Q: What does r2SCAN+rVV10 give for Na2CaI2Br2 [C2/m]?
A: The average QTAIM atomic volume of Na is 10.1 Å³, the average QTAIM atomic volume of Ca is 14.3 Å³, the average QTAIM atomic volume of I is 53.7 Å³ and the average QTAIM atomic volume of Br is 43.5 Å³.

Q: What does r2SCAN give for B6 Ta5 [Cmmm]?
A: The average QTAIM atomic volume of Ta is 12.5 Å³ and the average QTAIM atomic volume of B is 9.1 Å³.

Task: estimate the r2SCAN result for B2 Bi1 O6 Sc1 [R3̄].
Answer: average QTAIM atomic volume of Bi 17.4 Å³, average QTAIM atomic volume of Sc 8.4 Å³, average QTAIM atomic volume of B 1.6 Å³ and average QTAIM atomic volume of O 14.2 Å³

Q: What does r2SCAN+rVV10 give for Cu5SeS2 [I4/mmm]?
A: The average QTAIM atomic volume of Cu is 12.0 Å³, the average QTAIM atomic volume of Se is 19.1 Å³ and the average QTAIM atomic volume of S is 22.4 Å³.

Q: What does r2SCAN give for BaAg3Ge [I4mm]?
A: The average QTAIM atomic volume of Ba is 26.9 Å³, the average QTAIM atomic volume of Ag is 23.3 Å³ and the average QTAIM atomic volume of Ge is 22.6 Å³.

Q: What does r2SCAN give for Na1 Pr1 S2 [R3̄m]?
A: The average QTAIM atomic volume of Na is 9.7 Å³, the average QTAIM atomic volume of Pr is 19.8 Å³ and the average QTAIM atomic volume of S is 35.1 Å³.

Task: estimate the r2SCAN result for Hf2Ni9Zn [P4/mmm].
Answer: average QTAIM atomic volume of Hf 11.9 Å³, average QTAIM atomic volume of Ni 12.3 Å³ and average QTAIM atomic volume of Zn 10.6 Å³

Task: estimate the r2SCAN+rVV10 result for C₁₂H₁₁CdN₅O₆ [P1̄].
Answer: average QTAIM atomic volume of Cd 14.6 Å³, average QTAIM atomic volume of C 10.2 Å³, average QTAIM atomic volume of O 16.0 Å³, average QTAIM atomic volume of N 11.6 Å³ and average QTAIM atomic volume of H 5.8 Å³

Q: What does r2SCAN+rVV10 give for Eu₂(C₄O₄)₂(C₂O₄)·4H₂O [P2₁/c]?
A: The average QTAIM atomic volume of Eu is 14.8 Å³, the average QTAIM atomic volume of H is 1.9 Å³, the average QTAIM atomic volume of C is 7.4 Å³ and the average QTAIM atomic volume of O is 15.9 Å³.

Task: estimate the r2SCAN result for Tl5Cu14Se10 [C2/m].
Answer: average QTAIM atomic volume of Tl 30.0 Å³, average QTAIM atomic volume of Cu 12.8 Å³ and average QTAIM atomic volume of Se 25.3 Å³

Q: What does r2SCAN+rVV10 give for C₁₂H₈O₂ [P2₁/c]?
A: The average QTAIM atomic volume of C is 9.9 Å³, the average QTAIM atomic volume of H is 5.7 Å³ and the average QTAIM atomic volume of O is 17.9 Å³.

Q: What does r2SCAN+rVV10 give for N6 O14 Zn1 [Fdd2]?
A: The average QTAIM atomic volume of Zn is 9.4 Å³, the average QTAIM atomic volume of N is 6.8 Å³ and the average QTAIM atomic volume of O is 14.5 Å³.

Task: estimate the r2SCAN result for As4 Cr3 V1 [P2/m].
Answer: average QTAIM atomic volume of V 11.0 Å³, average QTAIM atomic volume of Cr 11.0 Å³ and average QTAIM atomic volume of As 22.5 Å³

Task: estimate the r2SCAN result for Ca2 Pt1 Zn5 [Cmcm].
Answer: average QTAIM atomic volume of Ca 13.9 Å³, average QTAIM atomic volume of Pt 32.5 Å³ and average QTAIM atomic volume of Zn 18.6 Å³

Task: estimate the r2SCAN result for Er2Mg [I4/mmm].
Answer: average QTAIM atomic volume of Er 28.3 Å³ and average QTAIM atomic volume of Mg 27.4 Å³

Task: estimate the r2SCAN+U+rVV10 result for Br4 Cl2 K2 Mn1 [I4/mmm].
Answer: average QTAIM atomic volume of K 21.7 Å³, average QTAIM atomic volume of Mn 9.1 Å³, average QTAIM atomic volume of Br 34.3 Å³ and average QTAIM atomic volume of Cl 29.7 Å³

Task: estimate the r2SCAN result for CsLaNb2O7 [P4/mmm].
Answer: average QTAIM atomic volume of Cs 34.4 Å³, average QTAIM atomic volume of La 17.4 Å³, average QTAIM atomic volume of Nb 9.3 Å³ and average QTAIM atomic volume of O 14.7 Å³

Task: estimate the r2SCAN+rVV10 result for CH₇N₇O₄ [P1̄].
Answer: average QTAIM atomic volume of C 4.1 Å³, average QTAIM atomic volume of H 2.8 Å³, average QTAIM atomic volume of O 14.9 Å³ and average QTAIM atomic volume of N 12.1 Å³

Q: What does r2SCAN give for Fe3Co5 [R-3m]?
A: The average QTAIM atomic volume of Fe is 10.8 Å³ and the average QTAIM atomic volume of Co is 11.6 Å³.

Q: What does r2SCAN give for Ca2NiPt4Ga3 [P-4m2]?
A: The average QTAIM atomic volume of Ca is 13.2 Å³, the average QTAIM atomic volume of Ni is 13.8 Å³, the average QTAIM atomic volume of Pt is 24.3 Å³ and the average QTAIM atomic volume of Ga is 14.2 Å³.

Task: estimate the r2SCAN result for Au4ZnBi [P4/mmm].
Answer: average QTAIM atomic volume of Au 20.0 Å³, average QTAIM atomic volume of Zn 11.1 Å³ and average QTAIM atomic volume of Bi 23.2 Å³

Task: estimate the r2SCAN result for Pd5 Pt6 Sc1 [Immm].
Answer: average QTAIM atomic volume of Sc 9.0 Å³, average QTAIM atomic volume of Pd 14.4 Å³ and average QTAIM atomic volume of Pt 17.1 Å³

Task: estimate the r2SCAN+rVV10 result for C₂H₃ClCuN [Pnma].
Answer: average QTAIM atomic volume of Cu 13.5 Å³, average QTAIM atomic volume of C 10.1 Å³, average QTAIM atomic volume of N 19.5 Å³, average QTAIM atomic volume of H 5.3 Å³ and average QTAIM atomic volume of Cl 27.2 Å³

Task: estimate the r2SCAN result for B13 Cs3 H16 [P23].
Answer: average QTAIM atomic volume of Cs 41.0 Å³, average QTAIM atomic volume of B 6.7 Å³ and average QTAIM atomic volume of H 12.8 Å³

Q: What does r2SCAN give for Ag1 Bi1 O3 [Cmmm]?
A: The average QTAIM atomic volume of Ag is 17.6 Å³, the average QTAIM atomic volume of Bi is 15.9 Å³ and the average QTAIM atomic volume of O is 13.6 Å³.

Q: What does r2SCAN give for Na2 O3 Zn2 [P4₃2₁2]?
A: The average QTAIM atomic volume of Na is 8.6 Å³, the average QTAIM atomic volume of Zn is 11.4 Å³ and the average QTAIM atomic volume of O is 16.2 Å³.

Task: estimate the r2SCAN+rVV10 result for K6MgBr8 [Fm-3m].
Answer: average QTAIM atomic volume of K 21.8 Å³, average QTAIM atomic volume of Mg 6.2 Å³ and average QTAIM atomic volume of Br 43.7 Å³

Task: estimate the r2SCAN result for As1 S1 Sn2 [R3̄m].
Answer: average QTAIM atomic volume of Sn 21.8 Å³, average QTAIM atomic volume of As 26.4 Å³ and average QTAIM atomic volume of S 25.6 Å³

Q: What does r2SCAN+rVV10 give for Cu1 P1 S4 Sr1 [I4̄]?
A: The average QTAIM atomic volume of Sr is 19.9 Å³, the average QTAIM atomic volume of Cu is 13.7 Å³, the average QTAIM atomic volume of P is 11.6 Å³ and the average QTAIM atomic volume of S is 29.6 Å³.

Task: estimate the r2SCAN result for Re1 Si1 Ti1 [P6̄2m].
Answer: average QTAIM atomic volume of Ti 9.3 Å³, average QTAIM atomic volume of Re 19.4 Å³ and average QTAIM atomic volume of Si 14.0 Å³

Task: estimate the r2SCAN result for In1 O12 P2 S1 Ta1 [Cc].
Answer: average QTAIM atomic volume of In 11.4 Å³, average QTAIM atomic volume of Ta 9.1 Å³, average QTAIM atomic volume of P 2.8 Å³, average QTAIM atomic volume of S 3.4 Å³ and average QTAIM atomic volume of O 16.4 Å³

Task: estimate the r2SCAN+rVV10 result for Cs5AcO4 [C2/m].
Answer: average QTAIM atomic volume of Cs 37.1 Å³, average QTAIM atomic volume of Ac 22.8 Å³ and average QTAIM atomic volume of O 17.5 Å³